Computed values

| Crystal | System | Functional | Remark | C_Q (e²qQ/h) of ⁶⁷Zn [MHz] |
|---|---|---|---|---|
| amorphous InGaZnO4 generated with a cooling rate of 270 K/ps | Zn atom (bonded to 4 O; 3.06 Å from the defect) at interstitial H (charge -1; as H on metal; nearest metals In at 1.8 Å, In at 2.8 Å, Zn at 3.1 Å, Ga at 3.1 Å and Zn at 3.3 Å) | LAK on r2SCAN geometries | such values missed their lab check; a learned potential made the glass; usually not the lowest form at this charge | 41.6 |